Computed values

trigonal CaBe₂(NH₃)₂F₆ [P3̄, #147] | hybrid DFT (HSE06) | theoretical Eg 8.80 eV
beta-GaS [P6₃/mmc, #194] | DFT (r2SCAN) | theoretical Eg 2.15 eV [experiment: band gap 2.5 eV]
orthorhombic ZnUO₄ [Cmmm, #65] | r2SCANh | theoretical Eg 3.11 eV
rhombohedral CaHf(BO₃)₂ [R3̄, #148] | hybrid DFT (HSE06) | theoretical Eg 6.99 eV
orthorhombic KNa₂AuO₂ [Pnnm, #58] | hybrid DFT (HSE06) | theoretical Eg 3.57 eV
hexagonal KB₄CN₃ [P6₃/mmc, #194] | hybrid DFT (HSE06) | theoretical Eg 2.53 eV
tetragonal Ag₁₀Tc(PO₄)₄F [I4̄, #82] | hybrid DFT (HSE06) | theoretical Eg 2.41 eV
PbSb [Cmcm] | hybrid DFT (HSE06) | theoretical Eg 0.00 eV [experiment: PbSb (phase not stated): band gap 0 eV (a metal, no gap)]
triclinic CsK₆Lu₇Hf₅O₂₄ [P1, #1] | DFT (r2SCAN) | theoretical Eg 4.23 eV
orthorhombic K₂MoTe₂ [Cmce, #64] | DFT (r2SCAN) | theoretical Eg 0.42 eV
tetragonal KMg₄As₃ [P4/mmm, #123] | hybrid DFT (HSE06) | theoretical Eg 1.60 eV
Cd4Ta3SbO14 [R-3m] | hybrid DFT (HSE06) | theoretical Eg 3.60 eV
triclinic GdGa₁₈B₅N₂₄ [P1, #1] | hybrid DFT (HSE06) | theoretical Eg 3.33 eV
tetragonal Hf₂N₂Te [P4₂/nmc, #137] | hybrid DFT (HSE06) | theoretical Eg 1.99 eV
chalcopyrite CdGeAs2 [I-42d] | DFT (r2SCAN) | theoretical Eg 0.10 eV [experiment: band gap 0.53 eV (chalcopyrite, 298 K)]
HfZrO4 [P21] | DD-RSH-CAM with spin-orbit coupling | theoretical Eg 6.37 eV
cubic Na₃Li₃Cr₂F₁₂ [Ia3̄d, #230] | r2SCAN+U | theoretical Eg 4.24 eV
rhombohedral NaSiB₃ [R3̄m, #166] | DD-r2SCANH | theoretical Eg 3.57 eV
MgZnHfO4 [P4122] | DFT (r2SCAN) | theoretical Eg 4.12 eV
monoclinic Zn₄ReN₅ [Cc, #9] | hybrid DFT (HSE06) | theoretical Eg 2.71 eV
triclinic AgSc₁₅O₁₆(SeO₃)₈ [P1, #1] | hybrid DFT (HSE06) | theoretical Eg 2.68 eV
YNb3O6 [P63/mcm] | DFT (r2SCAN) | theoretical Eg 1.51 eV
rhombohedral La₃SbN [R3̄m, #166] | DFT (r2SCAN) | theoretical Eg 0.00 eV
monoclinic Ni₅Sn [C2/m, #12] | DFT (r2SCAN) | theoretical Eg 0.00 eV
hexagonal Ta₂Co₃Al [P6₃/mmc, #194] | DFT (r2SCAN) | theoretical Eg 0.00 eV
trigonal TiSeS [P3̄m1, #164] | r2SCAN+D4 | theoretical Eg 0.00 eV
CaLa3Sb4S12 [P1] | DFT (r2SCAN) | theoretical Eg 0.00 eV
orthorhombic Be₂SiS₂Cl₄ [Ibam, #72] | hybrid DFT (HSE06) | theoretical Eg 4.60 eV
monoclinic PbIn₁₆Se₇S₁₆ [C2, #5] | hybrid DFT (HSE06) | theoretical Eg 1.87 eV
triclinic Cs₄Cd₆S₉ [P1, #1] | r2SCANh | theoretical Eg 2.85 eV
orthorhombic FeGaB [Pmma, #51] | DFT (r2SCAN) | theoretical Eg 0.00 eV
Ba3SbBO3 [P63/mmc] | HSEsol | theoretical Eg 2.24 eV